DFT results

Q: What does DFT-r2SCAN give for ZrZn in Pm-3m?
A: The electrical resistivity of a square nanowire 8 nm wide at 300 K (r2SCAN, with any SOC correction) is 93.5 uOhm cm, the electron mean free time in the Drude model at 300 K is 49.4 fs, the phonon contribution to the resistivity at 77 K from Ziman's formula with the r2SCAN functional and any spin-orbit coupling (SOC) correction is 5.11 uOhm cm, the intraband plasma energy at the r2SCAN level is 1.87 eV, the (1/ρ)(dρ/dT) of the phonon-limited resistivity at 300 K in r2SCAN with any SOC correction is 0.353 % per K and the resistivity anisotropy ρ_max/ρ_min (r2SCAN, with any spin-orbit correction) is 1.00.

Q: What does DFT-r2SCAN give for TmTl7 in Fm-3m?
A: The heat of formation is -0.09 eV/atom.

Q: What does r2SCAN+rVV10 give for NaLiGeF6 in P312?
A: The shear modulus is 24 GPa and the tensile modulus is 61 GPa.

Task: estimate the r2SCAN+rVV10 result for the (001) surface plane of Cs2AgNbTe4 in Fddd.
Answer: E_surf 0.17 J/m2

Task: estimate the r2SCAN+rVV10 result for Cu2HgSiSeS3 in Cm.
Answer: atomic volume 19.7 Å³/atom

Q: What does DFT-r2SCAN give for ZrGe4O10 in P-1?
A: The bulk elastic modulus is 238 GPa.

Task: estimate the Boltzmann equation in r2SCAN+rVV10 result for BaSn2P2 in R-3m.
Answer: average frequency-normalised phonon linewidth at 300 K (Boltzmann transport, r2SCAN) 0.75 %

Task: estimate the r2SCAN+rVV10 result for the (103) surface plane of Zn2GeSe4 in I-4.
Answer: E_surf 0.66 J/m2